formula	symmetry	functional	volume [Å³/atom]
Ba31 K1 N32 Ti7 V1	P1, No. 1	r2SCANh	21.0